Computed values

crystal & symmetry & case & functional & avg. 1NN radial relaxation around the defect (+ outward, − inward) [Å] & largest host-atom relaxation distance [Å] \\
\hline
SrHfRu2Si2 & P4mm & neutral antisite ruthenium on the hafnium sublattice (Ru_Hf), supercell size: 24 atoms & PBE & -0.046 & 0.279 \\